First-principles data

La-Pd-In-Ga compound LaPdInGa2 (I-4m2) / HSE06 / lowest optical-branch frequency at the BZ center (negative for an imaginary mode) 65.37 cm-1
Zr2MoRu (Fm-3m) / PBEsol / lowest optical-branch frequency at the BZ center (negative for an imaginary mode) 154.2 cm-1 / EPC constant λ 0.483 / average distance an electron travels between collisions at 300 K 6.281 nm
ZnCo2In (P4/mmm) / SevenNet-0 (machine-learned potential) (remark: doubtful: it relaxed to a cell whose proportions differ from the given one's by over 8%) / lowest optical-branch frequency at the BZ center (negative for an imaginary mode) 74.40 cm-1
Ca2NiPtGa (Imm2) / PBEsol / lowest optical-branch frequency at the BZ center (negative for an imaginary mode) 99.58 cm-1
Ga6P2AsSb3 (P3m1) / PBEsol / lowest optical-branch frequency at the BZ center (negative for an imaginary mode) 32.38 cm-1
NbTi3CN3 (P4mm) / PET-MAD-S 1.6 (machine-learned potential) / lowest optical-branch frequency at the BZ center (negative for an imaginary mode) 129.5 cm-1
Sr-Rh-Sn compound SrRhSn (P4/nmm), +2% [110] uniaxial strain / PBEsol / lowest optical-branch frequency at the BZ center (negative for an imaginary mode) 74.40 cm-1
Rh-Pd-Sn compound RhPd2Sn (P4/mmm) / r²SCAN / lowest optical-branch frequency at the BZ center (negative for an imaginary mode) 110.2 cm-1
carborundum (SiC) (Cmmm), (001) biaxial strain, ε = -0.8% / r2SCAN+D3(BJ) / lowest optical-branch frequency at the BZ center (negative for an imaginary mode) 249.6 cm-1
KHBr2 (R-3m), -3.6% uniaxial strain along [1-100] / r²SCAN / lowest optical-branch frequency at the BZ center (negative for an imaginary mode) 53.32 cm-1
Rh3Pd3Zn3InGa2 (Cmm2) / MACE-MPA-0 (machine-learned potential) / lowest optical-branch frequency at the BZ center (negative for an imaginary mode) 58.00 cm-1
nickel(II) stannate (NiSnO3) (R-3), [11-20] axis strained by -2.25%, remaining dimensions unchanged / rigid-ion Morse (force field) / lowest optical-branch frequency at the BZ center (negative for an imaginary mode) 156.1 cm-1